[r2SCAN+SOC] ZrAgIn (space group P63/mmc): density of electronic states g(E) within roughly 0.2 eV on either side of the Fermi level = 0.744 states/eV per atom
[PBEsol] SrPbSe2 (space group P4/mmm): average volume per atom = 29 Å3/atom